DFT results

PBE+U predicts that Cr2TiSr4O10 in Imm2 has a magnetic moment per atom of 0.2 μB/atom.